DFT results

We ran r2SCAN+rVV10//rev-vdW-DF2 on the dissociation of adsorbed CH$_{3}$CH$_{2}$I into adsorbed CH$_{3}$CHI and H on Ru(0001) with 1.3 preadsorbed ethylbenzene molecules per nm² (1.59 nm² cell, PhEt: ethylbenzene) (remark: the same calculation in rev-vdW-DF2 missed its lab check on clean surfaces' barriers; the clean surface's cell may differ in width; the clean surface's value is doubtful; further bonds break past the saddle; the top lies below the separated reactants or products) and found that its difference in gas-referenced transition-state energy between the covered and clean surfaces (covered − clean) is 1.05 eV.

We ran r2SCAN+rVV10//rev-vdW-DF2 on the reaction HCOOH* → HCO* + OH* on Rh(111) precovered with 2.5 Me-amd per nm² (1.57 nm² cell, Me-amd: N,N'-dimethylacetamidinate) (remark: the same calculation in rev-vdW-DF2 missed its lab check on clean surfaces' barriers; the barrier may be too high, as the path starts above the reactants' lowest state; the slab's lower magnetic state isn't used; the clean surface's value is doubtful; the clean surface's cell may differ in width) and found that its difference in gas-referenced transition-state energy between the covered and clean surfaces (covered − clean) is -0.15 eV.